Crystal & Case & Theory & Remark & Result \\
\hline
hydroxylated monoclinic HfO2(-111), with 2.3 terminal OH and 2.3 bridging OH per nm² & C atom (in C4H10Al; bonded to 2 H, C and Al; C-C 1.54 Å, C-Al 1.97 Å) of the adsorbed product of the step O-H* + AlEt3 → O-AlEt2* + C2H6, coverage 0.76 per nm² & r²SCAN on r²SCAN+rVV10 geometries & the product may have lower forms & C Bader charge (ground state) -0.61 e; Bader charge on core-ionised C, counting the hole's positive charge -1.31 e; adsorbate Bader electron gain in the core-hole state (overstates charge transfer) 0.10 \\
dried a-SiO$_{2}$ slab with a free OH coverage of 1.4 nm⁻² and strained Si exposed at the surface & C atom (bonded to 3 H and C; one of 2 alike) of intact adsorbed AlMe2(OiPr), adsorption density 0.69 nm⁻² & r²SCAN on r²SCAN+rVV10 geometries & one small patch, and a learned potential made the glass; the surface is metastable, as it has a lower form; at best metastable, as a reacted form is lower & C Bader charge (ground state) 0.00 e; Bader charge on core-ionised C, counting the hole's positive charge -1.14 e; adsorbate Bader electron gain in the core-hole state (overstates charge transfer) 0.08; CLS_max − CLS_min for C 1s over like atoms (initial state) 0.05 eV \\
hydroxylated α-Al2O3(0001), with 15.3 bridging OH per nm² & C atom (in a molecule with no bond to the surface; bonded to 2 O and C) of intact adsorbed acetic acid, coverage 0.73 per nm² & r²SCAN on r²SCAN+rVV10 geometries & - & C Bader charge (ground state) 1.65 e \\
4H-SiC & hydrogen interstitial complexed with germanium on the silicon site (H$_{i}$–Ge$_{Si}$), 4H polytype, charge +1, on the Si site with 4 C at 1.89 to 1.90 Å, atom: C with 1 H at 1.11 Å, 3 Si at 1.93 to 2.03 Å and 1 Ge at 2.04 Å, 1.1 Å from the defect & r²SCAN & - & net Bader charge on C in the ground state -2.15 e; change in C Bader charge relative to the perfect crystal 0.62 e \\
pristine molybdenum (110) substrate & C atom (in CO; bonded to O, and to 3 Mo of the surface) of reacted COS (split into CO (on Mo) and S (on Mo)), adsorption density 0.89 nm⁻² & r²SCAN on r²SCAN+rVV10 geometries & other products may be lower & C Bader charge (ground state) 0.19 e; Bader charge on core-ionised C, counting the hole's positive charge -0.42 e; adsorbate Bader electron gain in the core-hole state (overstates charge transfer) 1.11 \\
H–Si(111) (one Si–H bond per top-layer atom) & C atom (in C5H9O2; bonded to 2 C and O) of reacted acetylacetone (enol) (turned into C5H9O2 (with H from the slab, on Si)), adsorption density 0.87 nm⁻² & r²SCAN on r²SCAN+rVV10 geometries & other products may be lower & C Bader charge (ground state) 0.35 e; Bader charge on core-ionised C, counting the hole's positive charge -0.61 e; adsorbate Bader electron gain in the core-hole state (overstates charge transfer) 0.11 \\
Ru(0001) slab with an ordered (2×2) overlayer of O adatoms in threefold hcp positions (¼ monolayer) & C atom (bonded to 2 H, N and C; C-N 1.48 Å, C-C 1.54 Å) of intact adsorbed trimethyl(pyrrolidino)silane, adsorption density 0.99 nm⁻² & r²SCAN on r²SCAN+rVV10 geometries & - & C Bader charge (ground state) 0.34 e \\
InGaZnO$_{4}$ (amorphous, bare surface) & C atom (bonded to 3 H and C) of intact adsorbed EtOH, adsorption density 0.86 nm⁻² & r²SCAN on r²SCAN+rVV10 geometries & one small patch, and a learned potential made the glass & C Bader charge (ground state) 0.00 e; Bader charge on core-ionised C, counting the hole's positive charge -1.12 e; adsorbate Bader electron gain in the core-hole state (overstates charge transfer) 0.10 \\
(0001)-oriented β-Si$_{3}$N$_{4}$ with surface concentrations of 6.0 × 10¹⁴ NH$_{2}$/cm² and 6.0 × 10¹⁴ NH/cm² & C atom (bonded to 2 H, and to N of the surface) of intact adsorbed CH2, adsorption density 0.67 nm⁻² & r²SCAN on r²SCAN+rVV10 geometries & at best metastable, as a reacted form is lower & C Bader charge (ground state) -0.03 e; Bader charge on core-ionised C, counting the hole's positive charge -0.71 e; adsorbate Bader electron gain in the core-hole state (overstates charge transfer) 0.64 \\
adsorbate-free (111) surface of CoSi$_{2}$ with Si/Co/Si as its top three atomic layers & C atom (bonded to 3 H and Si; one of 2 alike) of intact adsorbed SiMe2(NMe2)2, adsorption density 0.91 nm⁻² & r²SCAN on r²SCAN+rVV10 geometries & - & C Bader charge (ground state) -0.78 e; CLS_max − CLS_min for C 1s over like atoms (initial state) 0.34 eV \\
pristine iridium (111) substrate & C atom (in C4H10NSi; bonded to 3 H and C; one of 2 alike) of reacted SiH3(NEt2) (split into C4H10NSi (on Ir) and 3 × H (on Ir)), adsorption density 0.98 nm⁻² & r²SCAN on r²SCAN+rVV10 geometries & other products may be lower; the hole is probably overscreened in this small cell; a charge-transfer final state, so the main line may lie higher & Bader charge on core-ionised C, counting the hole's positive charge -1.09 e; adsorbate Bader electron gain in the core-hole state (overstates charge transfer) 0.41 \\
gaseous N,N'-di-tert-butylacetamidine (HtBu-amd) & C atom (bonded to 3 H and C; C-C 1.53 Å; the 3rd highest in binding energy of 3 such; one of 2 alike), isolated molecule & r²SCAN on r²SCAN+rVV10 geometries & - & C Bader charge (ground state) 0.00 e; Bader charge on core-ionised C, counting the hole's positive charge -1.09 e \\